Calculated properties

Within r2SCAN on r2SCAN+rVV10 geometries, an O atom (in C9H17N2O3Ti; bonded to C and O) of the adsorbed product of the step O-Ti(C5H5)(NMe2)2* + O3 → O-Ti(NMe2)2(C5H5O3)* (earlier: TiCp(NMe2)3 binds at O-H and loses NMe2 as HNMe2) on α-cristobalite SiO2(101) with 4.9 single silanols per nm² (coverage 0.61 per nm²) (remark: the product may have lower forms; less sure, as electrons probably drifted into a level that the hole pulls down) is found to have a Bader charge on O in the core-hole state, including the charge of the hole of -0.31 e and a number of electrons gained by the adsorbate on core-hole formation from Bader analysis, which overestimates the charge transfer of 0.09.